Computed values

CoGa3 on 3C-SiC (110)
functional: r²SCAN with HSE06 band edges
remark: this method failed its lab check
electron barrier: 0.78 eV
hole barrier: 1.44 eV

I4/mcm W5Si3(101) on C2/c Ta2O5(100)
functional: r²SCAN+rVV10 with HSE06 band edges
remark: this method failed a lab check: a barrier's change between two metals on one substrate
electron barrier: 0.78 eV
hole barrier: 3.90 eV

TiRu (100) (Pm-3m) contact to InSb (100) (F-43m)
functional: r²SCAN+rVV10 with HSE06 band edges
remark: this method failed a lab check: a barrier's change between two metals on one substrate
electron barrier: -0.01 eV
hole barrier: 0.09 eV

the interface of TaSi2(10-10) on Si(001)
functional: HSE06
remark: an idealized interface; the same calculation in r2SCAN failed its lab check
electron barrier: 0.58 eV
hole barrier: 0.57 eV

amorphous Zr0.8La0.2O1.9/monolayer WSe2
functional: r²SCAN with hybrid band edges
remark: a learned potential made the glass; this method failed its lab check
electron barrier: 1.833 eV
hole barrier: 2.112 eV

PtTe2 on 4H-SiC (0001)
functional: r²SCAN with HSE06 band edges
remark: this method failed its lab check
electron barrier: 0.99 eV
hole barrier: 2.15 eV

V3S (110) (I-42m) contact to CuInO2 (01-12) (R-3m)
functional: r²SCAN+rVV10 with HSE06 band edges
remark: this method failed a lab check: a barrier's change between two metals on one substrate
electron barrier: 0.23 eV
hole barrier: 1.46 eV

Yb on AlGaN2(10-10)
functional: r²SCAN with HSE06 band edges
remark: this method failed its lab check
electron barrier: 2.26 eV
hole barrier: 1.92 eV

Fm-3m Al(111) on Pnma SrCaGe(001)
functional: r²SCAN+rVV10 with HSE06 band edges
remark: this method failed a lab check: a barrier's change between two metals on one substrate
electron barrier: 0.65 eV
hole barrier: 0.21 eV

IrO2 on AlN(0001)
functional: r²SCAN with HSE06 band edges
remark: this method failed its lab check
electron barrier: 3.68 eV
hole barrier: 1.93 eV

V (100) (Im-3m) contact to C (111) (Fd-3m)
functional: r²SCAN+rVV10 with HSE06 band edges
remark: this method failed a lab check: a barrier's change between two metals on one substrate
electron barrier: 3.67 eV
hole barrier: 1.63 eV

ScS (100) (Fm-3m) contact to TaRuSb (110) (F-43m)
functional: r²SCAN+rVV10 with HSE06 band edges
remark: this method failed a lab check: a barrier's change between two metals on one substrate
electron barrier: 0.46 eV
hole barrier: 0.79 eV

Nb3Ge on Si(110)
functional: r²SCAN with HSE06 band edges
electron barrier: 0.47 eV
hole barrier: 0.65 eV

Se in place of Ge at the interface of NiGe(212) on Ge(001), 1.55×10¹⁴ per cm²
functional: r²SCAN
remark: the Fermi level reaches a band edge; an idealized interface; this method failed its lab check
electron barrier: 0.16 eV
hole barrier: 0.20 eV

tungsten substitution for titanium at the TiN(001)/Si(001) interface, 1.35×10¹⁴ per cm²
functional: HSE06
remark: this method puts another site lower; an idealized interface; the same calculation in r2SCAN failed its lab check
electron barrier: 0.65 eV
hole barrier: 0.50 eV

amorphous Hf0.9La0.1O1.67N0.19/3C-SiC
functional: r²SCAN with hybrid band edges
remark: a learned potential made the glass; this method failed its lab check
electron barrier: 2.077 eV
hole barrier: 0.805 eV

Im-3m V(100) on I-42m Cu2ZnSiTe4(001)
functional: r²SCAN+rVV10 with HSE06 band edges
remark: this method failed a lab check: a barrier's change between two metals on one substrate
electron barrier: 0.31 eV
hole barrier: 0.57 eV

Pt2Si on AlAs (001)
functional: r²SCAN with HSE06 band edges
remark: this method failed a lab check: a barrier's change between two contacts on one III–V crystal; this method failed a lab check: a barrier's change between two nitrides or other such compounds on Si or Ge
electron barrier: 1.23 eV
hole barrier: 0.76 eV

Mo2N on InP (001)
functional: r²SCAN with HSE06 band edges
remark: this method failed its lab check
electron barrier: 0.28 eV
hole barrier: 1.06 eV

NbRh on O-terminated diamond(001)
functional: r²SCAN with HSE06 band edges
remark: this method failed its lab check
electron barrier: 3.18 eV
hole barrier: 2.12 eV

Pd on c-BN(001)
functional: r²SCAN with HSE06 band edges
remark: this method failed its lab check
electron barrier: 3.44 eV
hole barrier: 2.34 eV

amorphous Hf0.8Mg0.2O1.1N0.47 on GaN
functional: r²SCAN with hybrid band edges
remark: a learned potential made the glass; this method failed a lab check: barrier for electrons
electron barrier: 1.29 eV

Ca5Si3 on Si (001)
functional: r²SCAN with HSE06 band edges
remark: this method failed its lab check
electron barrier: 0.61 eV
hole barrier: 0.50 eV

NbO on SiGe (110)
functional: r²SCAN with HSE06 band edges
remark: this method failed its lab check
electron barrier: 0.98 eV
hole barrier: 0.05 eV

TiN on AlGaSb2 (110)
functional: r²SCAN with HSE06 band edges
remark: this method failed a lab check: a barrier's change between two contacts on one III–V crystal; this method failed a lab check: a barrier's change between two nitrides or other such compounds on Si or Ge
electron barrier: 0.58 eV
hole barrier: 0.27 eV

Y5Si3 on Si (111)
functional: r²SCAN with HSE06 band edges
remark: this method failed its lab check
electron barrier: 0.33 eV
hole barrier: 0.79 eV

Nb5Si3 on SiGe(001)
functional: r²SCAN with HSE06 band edges
electron barrier: 0.47 eV
hole barrier: 0.57 eV

ScPd3 on β-Ga2O3 (100)
functional: r²SCAN with HSE06 band edges
remark: this method failed its lab check
electron barrier: 0.52 eV
hole barrier: 3.67 eV

NbO (100) (Pm-3m) contact to Zn2SnO4 (001) (Imma) [spinel (100)]
functional: r²SCAN+rVV10 with HSE06 band edges
remark: this method failed a lab check: a barrier's change between two metals on one substrate
electron barrier: -0.58 eV
hole barrier: 3.39 eV

monolayer α-In2Se3 (octahedral In down) supported on WSi2 (110)
functional: r²SCAN+rVV10 with HSE06 band edges
remark: the sheet didn't stay whole; this method failed a lab check: a barrier's change between two contacts, against spectra
electron barrier: -0.558 eV
hole barrier: 2.096 eV

Im-3m Cs(110) on Pna21 ZnGeN2(010)
functional: r²SCAN+rVV10 with HSE06 band edges
remark: this method failed a lab check: a barrier's change between two metals on one substrate
electron barrier: 1.19 eV
hole barrier: 2.07 eV

Hf (0001) (P63/mmc) contact to SnSe2 (0001) (P-3m1)
functional: r²SCAN+rVV10 with HSE06 band edges
remark: this method failed a lab check: a barrier's change between two metals on one substrate
electron barrier: 0.37 eV
hole barrier: 0.90 eV